Task: estimate the r2SCAN+rVV10 result for a neutral vacant Ni site (site 5 of 5) in Mn₃Co₂Ni₇ (space group P2/m) (24-site supercell, all Δμ = 0 relative to the elemental phases) (remark: doubtful: it includes the strain energy of another functional's geometry).
Answer: defect formation energy 2.11 eV

Q: What does DFT-LDA give for a (112̄0)-oriented surface of B₄N₂PAs (space group P3m1) (film 5.9 angstroms in thickness) (remark: doubtful: the cells may differ in a second way, such as a distortion that only some of them made, so their differences needn't come from the stated change)?
A: The electron affinity is 4.14 eV.